P diffusion in fcc Ir (bulk) was studied in DFT-PBEsol (remark: the same calculation in r2SCAN missed its lab check), where its Em of the substitutional P–Ir vacancy pair equals 1.59 eV.